Within evGW0@r2SCAN, As1 Be1 Cs1 in P6_3/mmc is found to have a calculated band gap of 1.23 eV. Within TPSSh, rutile GeO2 in P42/mnm (-1.5% biaxial strain in the (110) plane) is found to have a calculated band gap of 3.43 eV. Experiment gives unstrained GeO2 (rutile, P42/mnm) an optical gap of 5.35 eV (direct-allowed transition). Within DFT-HSE06, Cu2 S4 Sn1 Zn1 in I-4 ((001)-plane biaxial strain: -1.2%) is found to have a calculated band gap of 1.34 eV. Within PBEsol+DMFT, CaPd3B in P4mm (+4.5% shear strain between [001] and [110]) is found to have a calculated band gap of 0.00 eV. LaMnFePb2 in I-4m2 was studied in MS1 (remark: not the ground state), where its calculated band gap equals 0.00 eV. Ca4 S7 Se1 Sn2 in Pm was studied in DFT (LDA), where its calculated band gap equals 0.41 eV. Within r2SCAN+D3(BJ), Hg1 S1 Te3 Zn3 in Cm is found to have a calculated band gap of 0.70 eV. Within DFT-HSE06, Ca2 Cd1 S1 Te2 in Immm (at the lattice parameters of Ca2MgTe2S) is found to have a calculated band gap of 1.50 eV. Mn1 Ni7 in Fm-3m ((001)-plane biaxial strain: -1.5%) was studied in DFT-HSE06, where its calculated band gap equals 0.00 eV. Br6 Cs2 Lu1 Na1 in Fm-3m (at the lattice parameters of Cs2NaLuCl6) was studied in PBEsol+D3, where its calculated band gap equals 4.34 eV. Ag1 Al3 Pt1 Ru1 in Amm2 (at the lattice parameters of RuPtCuAl3) was studied in BLYP, where its calculated band gap equals 0.00 eV. Within HISS, Cu1 F6 Mg1 Na1 in P312 is found to have a calculated band gap of 5.15 eV.